First-principles data

r2SCAN+U+rVV10 run on MnBr (manganese bromide) (space group P21/m, monoclinic) finished: volume per atom = 25 Å³ per atom
r²SCAN run on ZrTi3Sb4 (zirconium titanium antimonide) (space group P-3m1, trigonal) finished: volume per atom = 23 Å³ per atom